Simulation summary

HSE06 gives LaBr2I in P2_1/m a mean distance from Br to its 3 nearest neighbours of 3.131 Å.

HSE06 predicts that Sr2Sb2O4BrCl in P-1 (superlattice with a 2 + 2 repeat) has a mean distance from Br to its 3 nearest neighbours of 3.137 Å.